Simulation summary

At the transition-state theory on optB88-vdW//r²SCAN+rVV10 level, the reaction O-H* + Ru(tmm)(CO)3 → O-Ru(CO)3(tmm·H)* (Ru(tmm)(CO)3 = tricarbonyl(trimethylenemethane)ruthenium) at a full inhibitor layer of (dimethylamino)dimethyl(3,3,3-trifluoropropyl)silane (bound by SiMe2(C2H4CF3)(NMe2) + H* → SiC5H10F3* + C2H7N; 0.7 per nm²) on methylated amorphous SiO2 (a model of SiOCH), with 2.8 Si-CH3 and 1.4 OH per nm² (1.45 nm² cell, gas at 10 Pa) (remark: not checked against measurements; an unconfirmed saddle; includes a rearrangement of the surface; one patch of a glass that a learned potential made; the product can fall back, so it assumes a further step that takes 1 s; the slab may have a lower form; with estimated vibrations) shows a log10 of the net turnover frequency in s⁻¹ at 150 °C, neglecting competing reactions of -19.1, a log10 of the net turnover frequency in s⁻¹ at 250 °C, neglecting competing reactions of -18.1 and a log10 of the net turnover frequency in s⁻¹ at 350 °C, neglecting competing reactions of -17.4.